Simulation summary

orthorhombic ordered Ge₀.₂₅Si₀.₇₅O₂ [Cmmm], In_Si center (site 2 of 2), 1 in 6 | DFT-LDA (remark: doubtful: it includes the strain energy of another functional's geometry) | substitutional energy 6.96 eV
kalsilite (KAlSiO₄) [P6₃], Sb_Si center, 1 in 6 | r²SCAN+rVV10 (remark: doubtful: it includes the strain energy of another functional's geometry) | substitutional energy 6.87 eV
Ta3TiC4 [P4/mmm], Mg substituting for Ti, 1 in 4 | PET-OMat-S (machine-learned potential) | substitutional energy 2.75 eV
orthorhombic ordered Sn₀.₇₅Ge₀.₂₅O₂ [Cmmm], Sb_Sn center (site 2 of 2), 1 in 6 | DFT-LDA (remark: doubtful: it includes the strain energy of another functional's geometry) | substitutional energy 2.02 eV
trigonal K₂PtC₂ [P3̄m1], P_C center, 1 in 12 | PET-OMAD-S+D3(BJ) (machine-learned potential) | substitutional energy 0.67 eV
triclinic ordered Si₁.₂₅Ge₁.₇₅N₄ [P1], C_N center (site 10 of 16), 1 in 16 | GGA-PBEsol (remark: doubtful: it includes the strain energy of another functional's geometry) | substitutional energy 3.48 eV
trigonal S [P3₂21], Sb_S center, 1 in 27 | MACE-MPA-0+D3(BJ) (machine-learned potential) | substitutional energy -0.07 eV
rhombohedral Zr₃Ge₃N₈ [R3], C_N center (next to 3 Ge), 1 in 16 | LAK (remark: doubtful: it includes the strain energy of another functional's geometry) | substitutional energy 1.83 eV